Simulation summary

rVV10 gives SrS2O6 (R3) (remark: doubtful: two programs disagree under rVV10) an electron effective mass m* of 1.99 m₀. hybrid DFT (HSE06) gives a neutral Hf interstitial in HfTi3N (Pmn21) (30-atom cell, from the pure elements) (remark: doubtful: it includes the strain energy of another functional's geometry) a formation energy E_f of 3.80 eV. DFT (r2SCAN) predicts that the (010) face of Pd6Cu5Ge (Cmmm, No. 65) (6.3 Å film) (remark: doubtful) has an electronic DOS in a window of about ±0.2 eV centered on the Fermi energy of 0.371 states/eV per atom. DFT (PBEsol) predicts that a neutral vacancy on the Al sublattice in gamma′-trinickel aluminide (Pm-3m, No. 221) (32-atom cell, Ni-rich) has a formation energy E_f of 2.13 eV. hybrid DFT (HSE06) gives a neutral Fe vacancy in Ba3TiFe2O9 (P-3m1) (30-atom cell) a net magnetic moment of the simulation cell (spin only) of 10 μ_B and a largest local magnetic moment (spin contribution) of 3.026 μ_B. DFT (LDA) predicts that the (100) face of Au4Ag3In2 (C2/m, No. 12) (8.8 Å film) (remark: doubtful) has an electronic DOS in a window of about ±0.2 eV centered on the Fermi energy of 0.320 states/eV per atom. DFT (LDA) predicts that Pt2NiPdGe2 (P-4m2, No. 115) has an electronic DOS in a window of about ±0.4 eV centered on the Fermi energy of 0.257 states/eV per atom. DFT (LDA) gives TaIrAl (P-62m, No. 189) a computed bandgap energy of 0.00 eV. optPBE-vdW gives a neutral vacancy on the Se sublattice (site 4 of 4) in KCr5Se8 (C2/m, No. 12) (28-atom cell, from the pure elements) (remark: doubtful: it includes the strain energy of another functional's geometry) a formation energy E_f of 2.52 eV. r2SCAN+rVV10 gives a neutral vacancy on the Se sublattice in spinel magnesium indium selenide (28-atom cell, from the pure elements) a formation energy E_f of 2.79 eV. hybrid DFT (HSE06) gives RbHg2ScTe4 (I222, No. 23) a cell volume per atom of 40.9 Å^3/atom. DFT (r2SCAN) gives the (10-11) face of Li2CaAg2P2 (R-3m, No. 166) (10.9 Å film) a γ_surf of 1.00 J/m2. HISS gives S incorporated on the Se sublattice (site 2 of 5) in a sheet of ordered W0.4Mo0.6Se2 (1 in 20) a computed maximum bandgap in the neighbourhood of the Fermi energy of 2.011 eV and a computed E_LUMO − E_HOMO of 2.011 eV. rev-vdW-DF2 gives Nb3AlC2N2 (P3m1, No. 156) an electronic DOS in a window of about ±0.4 eV centered on the Fermi energy of 0.503 states/eV per atom. MACE-MPA-0 (machine-learned potential) gives Ta2NbCo2Cu (I4/mmm, No. 139) a heat of formation of -0.05 eV atom⁻¹. DFT (r2SCAN) gives the (110) face of Zr2Ti2CrN5 (I4/mmm, No. 139) (4.4 Å film) a total magnetic moment per atom of 0.34 μB per atom.